DFT results

low-density a-InGaZnO4 (ρ = 5.24 g/cm³), O atom (bonded to 1 In, 1 Ga and 1 Zn; 3.07 Å from the defect) at an O vacancy (charge 0; the missing O was bonded to 2 Ga and 1 Zn; nearest metals Ga at 1.5 Å, Ga at 1.6 Å, Zn at 1.9 Å, Zn at 3.1 Å and Ga at 3.7 Å) by r2SCAN (remark: not checked against measurements; a learned potential made the glass; with the core hole its sign may differ) → O 1s XPS binding energy shift (initial-state approximation) referenced to the mean of all O sites in the defect-free film -0.45 eV, O 1s binding energy shift in the initial-state approximation, relative to the same atom without the defect 0.06 eV